Computed values

ωB97M-V//r²SCAN+rVV10 predicts that Ru(EtCp)2 adsorbed on bare anatase TiO2(101) (coverage 0.52 per nm², intact) (remark: not checked against measurements) has an adsorption energy E_ads (negative = exothermic) of -1.00 eV.

RPBE//rev-vdW-DF2 predicts that Mo(PhEt)2 adsorbed on Mo(110) precovered with 4.6 CN per nm² (1.75 nm² cell, PhEt: ethylbenzene) (remark: the same calculation in rev-vdW-DF2 missed its lab check on clean surfaces) has an E_ads (negative if bound) of 1.07 eV and a change in adsorption energy relative to the clean surface (positive = weaker binding) of 0.85 eV.

HSE06-D3//r²SCAN+rVV10 gives ClF3 adsorbed on amorphous Si3N4 with 4.3 NH2 and 4.3 NH per nm² (coverage 0.86 per nm², intact) (remark: not checked against measurements; one small patch, and a learned potential made the glass; the surface is metastable, as it has a lower form; at best metastable, as a reacted form is lower in r2SCAN+rVV10) an adsorption energy E_ads (negative = exothermic) of -1.20 eV.

ωB97M-V//r²SCAN+rVV10 gives CH2 adsorbed on bare Si(100), with buckled dimers (p(2×2)) (coverage 0.85 per nm², intact) (remark: the same calculation in r2SCAN+rVV10 missed its lab check) an adsorption energy E_ads (negative = exothermic) of -5.06 eV.

r²SCAN+rVV10 gives O2 adsorbed on amorphous InGaZnO4 with 6.9 OH per nm² (coverage 0.86 per nm², intact) (remark: not checked against measurements; one small patch, and a learned potential made the glass; the surface is metastable, as it has a lower form) an adsorption energy E_ads (negative = exothermic) of -0.24 eV.

RPBE-D3//r²SCAN+rVV10 gives Ru(EtCp)2 adsorbed on amorphous SiO2 with 2.1 OSiMe3 and 2.1 OH per nm² (coverage 0.69 × 10¹⁴ cm⁻², molecular state) (remark: not checked against measurements; one small patch, and a learned potential made the glass) an adsorption energy E_ads (negative = exothermic) of -0.77 eV.

ωB97M-V//r²SCAN+rVV10 gives GaCl3 adsorbed on hydroxylated monoclinic HfO2(-111), with 2.3 terminal OH and 2.3 bridging OH per nm² (coverage 0.76 per nm², intact) (remark: not checked against measurements; counts from the monomer, though the vapour can be largely dimers) an adsorption energy E_ads (negative = exothermic) of -2.73 eV.

r²SCAN+rVV10 predicts that AlMe2Cl adsorbed on diamond(100)-(2×1), with one H on each dimer atom (coverage 0.99 × 10¹⁴ cm⁻², molecular state) (remark: not checked against measurements; counts from the monomer, though the vapour can be largely dimers) has an adsorption energy E_ads (negative = exothermic) of -0.46 eV.